- P8Se3S (P1): r2SCAN+D3(BJ) average bond length from S to its 2 closest atoms 2.155 Å
- ordered GaSe0.5S1.5 (P1): r2SCAN meta-GGA average bond length from S to its 2 closest atoms 2.281 Å
- Mg2Au4Se5S3 (P1): HSE06 hybrid DFT average bond length from S to its 2 closest atoms 2.372 Å
- Ag2B2S3Se (C2): HSE06 hybrid DFT average bond length from S to its 2 closest atoms 1.937 Å
- ordered InSe0.5S2.5 (P1): r2SCAN+D3(BJ) average bond length from S to its 2 closest atoms 2.355 Å
- Ba2Ga2Al2Se7S (Cm): r2SCAN meta-GGA average bond length from S to its 2 closest atoms 2.288 Å, average bond length from Se to its 2 closest atoms 2.411 Å
- Si2S3O (C2): r2SCAN meta-GGA average bond length from S to its 2 closest atoms 2.127 Å, average bond length from O to its 2 closest atoms 1.641 Å
- Ba2Bi2O2S3 (C2/m): HSE06 hybrid DFT average bond length from S to its 2 closest atoms 2.827 Å
- W3S8O (Cmmm): r2SCAN meta-GGA average bond length from S to its 2 closest atoms 2.312 Å
- ordered Al2Te0.5S2.5 (P1): r2SCAN meta-GGA average bond length from S to its 2 closest atoms 2.279 Å
- NaAlS2 (C2/c): HSE06 hybrid DFT average bond length from S to its 2 closest atoms 2.260 Å
- In2Al2Te5S (Cm): r2SCAN+D3(BJ) average bond length from S to its 2 closest atoms 2.284 Å, average bond length from Te to its 2 closest atoms 2.724 Å
- gallium sesquisulfide (Cm): HSE06 hybrid DFT average bond length from S to its 2 closest atoms 2.281 Å
- Ag2B2Te2SSe (C2): HSE06 hybrid DFT average bond length from S to its 2 closest atoms 1.912 Å, average bond length from Te to its 2 closest atoms 2.298 Å
- Sr2SnO2S2 (C2/m): r2SCAN meta-GGA average bond length from S to its 2 closest atoms 2.663 Å
- WSO2 (Cmmm): r2SCAN meta-GGA average bond length from S to its 2 closest atoms 2.287 Å
- ordered InSe2.5S0.5 (P1): r2SCAN+D3(BJ) average bond length from S to its 2 closest atoms 2.511 Å
- W2SnS5Te (Cm): r2SCAN+rVV10 average bond length from S to its 2 closest atoms 2.444 Å
- Ga2AlAsS3 (Cm): HSE06 hybrid DFT average bond length from S to its 2 closest atoms 2.284 Å
- Ga2SeS2 (Cm): HSE06 hybrid DFT average bond length from S to its 2 closest atoms 2.297 Å, average bond length from Se to its 2 closest atoms 2.379 Å